Relaxed structures from a DFT study of Be on Al's site at the As core of the 30° Shockley partial in AlAs (F-43m)

They can include metastable forms and reference structures, such as a clean host or a free molecule. Learned potentials proposed many of the starting structures, and made any amorphous part.

The defect in the dipole's cell (Al287As288Be, charge -1), relaxed in r2SCAN:
576
Lattice="21.4726 -19.6914 0.9582 20.3661 19.6914 -0.876 0 0 16.0645" pbc="T T T"
As 12.513 9.415 -0.377
Al 14.848 10.226 -0.255
Al 28.77 10.244 -0.315
As 17.215 6.139 -0.206
As 24.186 6.132 -0.176
Al 19.537 6.949 -0.174
Al 26.497 6.948 -0.232
As 19.514 9.408 -0.187
As 26.466 9.405 -0.236
Al 21.834 10.224 -0.183
As 14.877 12.692 -0.228
Al 17.21 13.509 -0.154
Al 24.152 13.502 -0.179
Al 24.253 3.674 -0.12
As 21.837 12.683 -0.147
As 17.277 15.97 -0.064
As 24.177 15.96 -0.101
Al 15.181 0.401 0.027
Al 22.06 0.399 0.028
Al 19.611 16.806 -0.042
Al 26.906 -2.863 0.223
Al 13.007 -2.853 0.263
As 29.342 -6.954 0.384
As 31.692 -3.598 0.37
Al 10.745 -6.286 0.459
Al 31.671 -6.084 0.474
As 10.784 -3.88 0.456
As 8.405 -7.008 0.59
Al 6.111 -2.894 0.706
Al 34.047 -2.819 0.827
As 6.163 -0.425 0.838
Al 3.926 0.443 0.952
As 41.282 -0.422 1.064
Al 38.982 0.411 1.129
As 34.212 -0.375 1.225
As 4.242 2.887 1.207
Al 6.609 3.681 1.268
As 6.658 6.144 1.375
Al 34.545 3.751 1.476
As 34.585 6.201 1.511
Al 9.008 6.924 1.549
As 32.237 3.022 1.634
Al 11.347 10.262 1.608
As 9.606 -0.601 1.713
As 11.441 2.817 1.667
As 13.706 6.137 1.708
Al 29.954 7.012 1.656
As 29.938 9.457 1.674
Al 13.76 3.672 1.778
Al 27.722 3.683 1.827
As 20.706 6.132 1.842
As 27.663 6.144 1.769
Al 23.022 6.947 1.832
Al 16.035 6.951 1.788
As 16.022 9.414 1.766
As 22.994 9.406 1.821
Al 18.35 10.228 1.819
Al 25.309 10.221 1.781
As 25.302 12.677 1.813
As 30.079 -0.429 1.919
As 18.453 2.861 1.89
As 25.419 2.858 1.893
Al 20.769 3.674 1.902
As 18.366 12.689 1.856
Al 20.69 13.51 1.872
Al 23.065 16.806 1.933
As 23.252 -0.422 2.038
Al 11.806 0.394 2.003
Al 18.589 0.407 2.049
Al 25.558 0.401 2.003
As 20.744 15.971 1.959
As 16.287 -0.412 2.089
As 18.761 -16.816 2.208
Al 21.077 -15.987 2.169
As 21.145 -13.526 2.247
As 21.076 -3.691 2.18
Al 16.427 -2.865 2.208
Al 23.393 -2.876 2.183
Al 16.527 -12.686 2.307
Al 23.47 -12.709 2.255
As 16.53 -10.231 2.331
As 23.492 -10.247 2.283
Al 18.844 -9.418 2.285
Al 25.821 -9.433 2.326
As 18.82 -6.962 2.267
As 25.812 -6.972 2.297
Al 14.175 -6.145 2.343
Al 21.136 -6.147 2.25
As 14.126 -3.688 2.29
As 28.097 -3.69 2.272
Al 30.421 -2.831 2.307
Al 32.212 0.669 2.302
Al 28.141 -6.149 2.367
Al 9.572 -2.991 2.376
As 30.498 -10.284 2.468
Al 11.894 -9.441 2.462
As 11.878 -6.994 2.491
As 32.84 -6.947 2.514
Al 7.245 -6.197 2.609
Al 35.184 -6.159 2.728
As 7.262 -3.748 2.664
Al 7.524 0.41 2.72
As 35.241 -3.698 2.815
Al 37.595 -2.885 2.91
As 2.85 -0.421 2.97
Al 0.559 0.419 3.031
As 37.82 -0.43 3.114
Al 35.518 0.374 3.215
As 7.824 2.823 3.267
As 35.665 2.858 3.444
Al 33.432 7.001 3.539
Al 10.198 3.586 3.605
As 10.183 6.073 3.594
As 12.513 9.416 3.642
Al 31.143 3.825 3.674
As 31.102 6.259 3.661
Al 12.512 6.936 3.693
Al 28.78 10.251 3.697
As 14.942 2.856 3.832
As 28.887 2.86 3.824
As 17.21 6.133 3.812
As 24.191 6.135 3.837
Al 19.536 6.947 3.844
Al 26.502 6.959 3.781
As 19.516 9.408 3.829
As 26.472 9.416 3.779
Al 14.847 10.233 3.763
Al 21.837 10.227 3.834
As 14.869 12.7 3.791
Al 24.167 13.512 3.837
As 21.945 2.857 3.919
Al 17.271 3.672 3.882
Al 24.253 3.676 3.893
As 21.849 12.689 3.868
Al 17.203 13.511 3.866
As 24.223 15.976 3.912
As 26.686 -0.422 4.046
Al 22.085 0.402 4.033
Al 28.991 0.381 3.963
As 17.26 15.972 3.961
Al 19.592 16.804 3.978
As 19.786 -0.418 4.051
Al 15.076 0.406 4.073
As 22.226 -16.81 4.171
Al 17.601 -15.993 4.23
Al 24.559 -15.985 4.18
As 17.602 -3.693 4.211
As 24.573 -3.697 4.214
Al 19.907 -2.873 4.179
Al 26.896 -2.87 4.247
As 12.74 -0.422 4.176
As 17.668 -13.527 4.3
As 24.63 -13.523 4.267
Al 19.984 -12.705 4.263
Al 26.966 -12.711 4.331
As 20.001 -10.243 4.291
As 26.998 -10.244 4.348
Al 15.373 -9.419 4.349
Al 22.322 -9.427 4.288
As 15.348 -6.966 4.336
As 22.305 -6.967 4.267
Al 24.63 -6.155 4.291
Al 17.658 -6.148 4.277
Al 12.957 -2.872 4.294
As 13.068 -10.249 4.439
As 29.346 -6.95 4.399
As 31.707 -3.589 4.382
Al 29.335 -9.429 4.452
Al 10.69 -6.135 4.483
Al 31.676 -6.079 4.488
As 10.642 -3.647 4.49
As 8.396 -6.989 4.606
Al 6.182 -2.894 4.717
Al 34.085 -2.85 4.829
As 6.447 -0.429 4.809
Al 4.107 0.412 4.94
Al 32.282 0.668 4.891
As 41.217 -0.422 5.093
Al 38.921 0.414 5.165
As 4.272 2.87 5.214
As 34.422 -0.442 5.259
Al 6.623 3.672 5.273
As 6.667 6.139 5.38
Al 34.568 3.757 5.476
As 34.593 6.205 5.529
Al 9.01 6.93 5.568
Al 11.348 10.265 5.625
As 11.397 2.789 5.714
As 32.28 3 5.654
As 13.694 6.119 5.731
Al 29.948 7.019 5.686
As 29.936 9.462 5.695
Al 13.74 3.65 5.813
Al 27.712 3.686 5.816
As 27.658 6.147 5.782
Al 16.028 6.942 5.806
Al 23.025 6.945 5.846
As 16.018 9.407 5.78
As 22.992 9.403 5.838
Al 18.348 10.223 5.834
Al 25.307 10.215 5.798
As 25.296 12.67 5.835
As 18.461 2.861 5.906
As 25.41 2.859 5.906
Al 20.776 3.674 5.918
As 20.708 6.132 5.858
As 18.368 12.685 5.868
Al 20.691 13.509 5.884
Al 23.07 16.81 5.935
As 30.276 -0.363 5.961
Al 18.615 0.406 6.038
Al 25.523 0.401 6.034
As 20.749 15.971 5.964
As 16.319 -0.42 6.055
As 23.226 -0.425 6.066
As 18.746 -16.815 6.225
Al 21.067 -15.985 6.187
As 21.072 -3.692 6.203
Al 16.434 -2.874 6.209
Al 23.388 -2.878 6.203
As 21.14 -13.524 6.264
Al 16.532 -12.682 6.323
Al 23.465 -12.701 6.273
As 23.493 -10.24 6.299
Al 18.844 -9.417 6.305
Al 25.824 -9.426 6.345
As 18.818 -6.961 6.29
As 25.82 -6.962 6.314
Al 14.183 -6.163 6.348
Al 21.135 -6.148 6.27
As 14.136 -3.708 6.283
As 28.123 -3.669 6.284
Al 30.451 -2.795 6.319
Al 11.665 0.388 6.273
As 16.53 -10.226 6.352
Al 11.893 -9.448 6.446
As 11.881 -7.003 6.439
Al 28.152 -6.135 6.383
As 30.499 -10.281 6.485
As 32.837 -6.945 6.531
Al 7.238 -6.213 6.639
Al 9.542 -3.006 6.63
As 7.235 -3.768 6.72
Al 35.18 -6.157 6.755
As 35.228 -3.695 6.858
Al 37.58 -2.878 6.938
As 2.877 -0.414 6.917
Al 0.579 0.419 7
Al 7.376 0.438 6.958
As 37.77 -0.419 7.173
As 9.547 -0.604 7.26
Al 35.468 0.435 7.303
As 7.786 2.859 7.307
As 35.664 2.894 7.472
As 10.175 6.082 7.615
Al 33.426 7.008 7.554
Al 10.177 3.599 7.657
Al 31.121 3.762 7.666
As 31.111 6.213 7.667
Al 12.508 6.938 7.715
As 12.513 9.417 7.657
Al 28.769 10.239 7.718
As 14.963 2.857 7.849
As 28.853 2.885 7.83
As 17.215 6.14 7.828
Al 26.497 6.947 7.8
As 19.513 9.409 7.846
As 26.465 9.403 7.797
Al 14.849 10.228 7.78
As 14.877 12.693 7.805
Al 29.026 0.434 7.913
As 21.943 2.855 7.94
Al 17.28 3.683 7.896
Al 24.253 3.673 7.913
As 24.185 6.131 7.856
Al 19.539 6.95 7.86
Al 21.834 10.223 7.85
As 21.836 12.683 7.886
Al 17.21 13.509 7.879
Al 24.151 13.5 7.855
As 24.174 15.959 7.931
As 26.725 -0.413 8.032
As 17.277 15.97 7.968
Al 19.611 16.806 7.99
As 19.75 -0.415 8.082
Al 15.232 0.411 8.078
Al 22.06 0.398 8.061
As 22.232 -16.811 8.178
Al 24.567 -15.987 8.186
As 17.584 -3.687 8.234
As 24.582 -3.691 8.227
Al 19.894 -2.87 8.198
As 12.986 -0.455 8.176
Al 17.608 -15.986 8.254
As 17.671 -13.522 8.318
As 24.633 -13.526 8.274
Al 19.986 -12.703 8.281
Al 26.971 -12.723 8.344
As 20.004 -10.242 8.307
Al 22.325 -9.425 8.305
As 22.31 -6.965 8.283
Al 24.635 -6.15 8.306
Al 17.647 -6.144 8.296
Al 13.018 -2.916 8.316
Al 26.906 -2.863 8.255
As 26.998 -10.253 8.363
Al 15.362 -9.416 8.369
As 15.333 -6.959 8.363
As 29.342 -6.955 8.417
As 31.692 -3.598 8.403
As 13.048 -10.228 8.456
Al 29.334 -9.434 8.471
Al 10.746 -6.302 8.496
Al 31.671 -6.084 8.507
As 10.78 -3.893 8.501
As 8.402 -7.012 8.624
Al 6.109 -2.898 8.743
Al 34.047 -2.82 8.859
As 6.158 -0.426 8.883
Al 3.919 0.443 8.99
As 41.282 -0.422 9.096
Al 38.982 0.411 9.161
As 4.243 2.887 9.241
As 34.212 -0.375 9.257
Al 6.611 3.679 9.317
As 6.659 6.143 9.41
Al 34.545 3.751 9.508
As 34.585 6.201 9.543
Al 9.009 6.921 9.6
Al 11.347 10.261 9.645
As 11.439 2.805 9.717
As 32.237 3.022 9.666
As 13.704 6.134 9.745
Al 29.954 7.011 9.689
As 29.938 9.456 9.708
As 9.61 -0.612 9.793
Al 13.757 3.669 9.827
As 27.662 6.144 9.801
Al 16.033 6.949 9.825
As 16.021 9.412 9.8
Al 25.308 10.219 9.814
As 25.3 12.675 9.846
As 18.453 2.86 9.927
As 25.419 2.858 9.925
Al 20.769 3.674 9.936
Al 27.722 3.682 9.859
As 20.705 6.132 9.876
Al 23.022 6.946 9.864
As 22.992 9.404 9.854
Al 18.349 10.227 9.853
As 18.365 12.688 9.889
Al 20.689 13.509 9.905
As 30.079 -0.429 9.951
Al 25.558 0.401 10.036
As 20.743 15.97 9.991
Al 23.064 16.805 9.968
As 16.288 -0.41 10.15
As 23.252 -0.422 10.07
Al 11.809 0.388 10.15
Al 18.591 0.406 10.091
As 18.761 -16.816 10.239
Al 21.077 -15.987 10.202
As 21.077 -3.691 10.213
Al 16.427 -2.865 10.243
Al 23.393 -2.876 10.215
As 21.144 -13.526 10.279
Al 16.527 -12.686 10.339
Al 23.469 -12.709 10.289
As 23.492 -10.247 10.315
Al 18.844 -9.418 10.318
As 18.82 -6.962 10.3
As 25.811 -6.972 10.329
Al 21.136 -6.147 10.283
As 28.097 -3.69 10.304
Al 30.42 -2.831 10.339
Al 32.212 0.669 10.334
As 16.53 -10.231 10.364
Al 25.821 -9.434 10.36
Al 14.176 -6.149 10.386
Al 28.14 -6.149 10.4
As 14.129 -3.692 10.352
Al 9.572 -3.011 10.435
As 30.498 -10.286 10.505
Al 11.894 -9.444 10.496
As 11.879 -6.998 10.529
As 32.84 -6.948 10.547
Al 7.243 -6.202 10.645
As 7.257 -3.754 10.7
Al 35.184 -6.16 10.761
As 35.241 -3.698 10.848
Al 7.512 0.414 10.775
Al 37.595 -2.886 10.942
As 2.846 -0.422 11.007
As 37.82 -0.43 11.146
Al 0.556 0.419 11.065
Al 35.518 0.374 11.247
As 7.838 2.822 11.305
As 35.665 2.857 11.476
As 10.186 6.05 11.633
Al 33.432 7 11.572
Al 10.233 3.548 11.709
Al 31.143 3.825 11.707
As 31.102 6.259 11.694
Al 12.507 6.929 11.735
As 12.512 9.411 11.675
Al 28.78 10.252 11.731
As 17.208 6.129 11.846
Al 26.502 6.959 11.813
As 26.472 9.416 11.811
Al 14.845 10.23 11.797
As 14.868 12.698 11.823
As 14.935 2.85 11.872
As 28.887 2.86 11.856
Al 17.26 3.667 11.917
Al 24.253 3.677 11.926
As 24.191 6.135 11.87
Al 19.532 6.945 11.877
As 19.514 9.406 11.862
Al 21.836 10.226 11.867
As 21.848 12.688 11.901
Al 17.202 13.509 11.899
Al 24.166 13.511 11.871
As 24.222 15.975 11.945
Al 28.991 0.381 11.996
As 21.946 2.857 11.952
As 17.26 15.971 11.993
Al 19.591 16.803 12.011
As 19.79 -0.419 12.087
As 26.687 -0.422 12.078
Al 15.019 0.392 12.124
Al 22.087 0.402 12.067
As 22.224 -16.81 12.203
Al 24.558 -15.985 12.214
As 17.602 -3.693 12.246
As 24.573 -3.697 12.246
Al 19.906 -2.873 12.212
Al 17.601 -15.993 12.262
As 17.668 -13.527 12.332
As 24.63 -13.524 12.299
Al 19.984 -12.705 12.295
As 20 -10.243 12.323
Al 22.322 -9.427 12.32
As 22.305 -6.967 12.299
Al 24.63 -6.155 12.324
Al 17.658 -6.146 12.31
Al 26.896 -2.87 12.279
Al 12.947 -2.818 12.341
As 12.682 -0.378 12.338
Al 26.967 -12.713 12.367
As 26.997 -10.245 12.381
Al 15.373 -9.421 12.384
As 15.35 -6.969 12.375
As 29.346 -6.95 12.432
As 31.707 -3.589 12.414
As 13.069 -10.25 12.473
Al 29.334 -9.429 12.487
Al 10.691 -6.131 12.521
Al 31.676 -6.079 12.52
As 10.648 -3.65 12.538
As 8.397 -6.989 12.64
Al 6.181 -2.895 12.756
Al 34.085 -2.85 12.862
As 6.442 -0.432 12.851
Al 32.282 0.668 12.923
Al 4.107 0.412 12.976
As 41.215 -0.423 13.126
Al 38.92 0.413 13.197
As 4.27 2.87 13.246
As 34.423 -0.442 13.291
Al 6.627 3.664 13.309
As 6.669 6.134 13.412
Al 34.568 3.756 13.509
As 34.593 6.205 13.562
Al 9.015 6.925 13.599
As 32.28 3 13.686
Al 29.948 7.02 13.718
As 29.936 9.463 13.727
Al 11.347 10.264 13.657
As 11.403 2.639 13.761
Al 13.684 3.615 13.844
Al 27.712 3.687 13.849
As 13.688 6.097 13.762
As 27.658 6.148 13.814
Al 16.017 6.932 13.838
As 16.016 9.399 13.813
Al 25.308 10.218 13.83
As 18.459 2.861 13.938
As 25.411 2.859 13.938
As 20.708 6.132 13.89
Al 23.024 6.946 13.878
As 22.993 9.404 13.87
Al 18.344 10.22 13.867
As 18.366 12.683 13.9
As 25.3 12.673 13.867
Al 20.69 13.508 13.916
As 30.276 -0.363 13.993
Al 20.773 3.674 13.95
As 20.748 15.969 13.996
Al 23.069 16.809 13.968
As 16.315 -0.417 14.085
As 23.228 -0.425 14.099
Al 18.606 0.406 14.069
Al 25.525 0.401 14.067
Al 21.066 -15.985 14.219
As 21.073 -3.692 14.235
Al 16.424 -2.868 14.24
Al 23.388 -2.878 14.235
As 18.746 -16.815 14.257
As 21.14 -13.524 14.296
Al 23.464 -12.701 14.305
As 23.493 -10.24 14.331
Al 18.845 -9.417 14.337
As 18.819 -6.961 14.322
As 25.82 -6.962 14.346
Al 21.135 -6.148 14.302
As 14.13 -3.702 14.314
As 28.123 -3.668 14.316
Be 11.658 0.378 14.316
Al 16.532 -12.683 14.355
As 16.531 -10.228 14.385
Al 25.823 -9.426 14.377
Al 14.181 -6.152 14.381
Al 28.151 -6.134 14.415
Al 30.451 -2.795 14.351
As 30.499 -10.283 14.515
Al 11.894 -9.447 14.479
As 11.882 -7.003 14.473
As 32.837 -6.946 14.563
Al 7.242 -6.202 14.672
Al 9.546 -2.947 14.664
Al 35.18 -6.158 14.787
As 7.247 -3.759 14.754
As 35.228 -3.696 14.89
As 2.873 -0.415 14.949
Al 37.58 -2.878 14.97
Al 0.577 0.42 15.033
Al 7.429 0.416 14.989
As 9.641 -0.542 15.226
As 37.769 -0.419 15.206
Al 35.468 0.435 15.336
As 7.789 2.851 15.338
As 35.664 2.894 15.505
Al 10.197 3.575 15.636
As 10.178 6.069 15.64
Al 33.426 7.009 15.586
Al 31.121 3.762 15.698
As 31.111 6.213 15.699
Al 12.505 6.935 15.738
Al 29.026 0.434 15.946
As 14.96 2.854 15.872
As 28.853 2.885 15.862
Al 17.27 3.68 15.925
As 21.943 2.855 15.971
As 12.924 -0.412 16.071
As 19.752 -0.415 16.11
As 26.725 -0.412 16.065
As 22.231 -16.811 16.21
Al 24.566 -15.987 16.216
Al 19.893 -2.87 16.229
Al 17.608 -15.986 16.286
As 24.632 -13.526 16.306
Al 19.986 -12.703 16.313
As 20.005 -10.242 16.34
Al 22.325 -9.425 16.337
As 22.311 -6.965 16.315
Al 24.635 -6.15 16.339
Al 17.646 -6.142 16.327
As 17.584 -3.686 16.262
As 24.582 -3.691 16.259
As 17.671 -13.523 16.351
Al 26.972 -12.723 16.372
As 26.998 -10.253 16.394
Al 15.362 -9.416 16.4
As 15.334 -6.96 16.391
As 13.048 -10.228 16.489
Al 29.333 -9.433 16.499
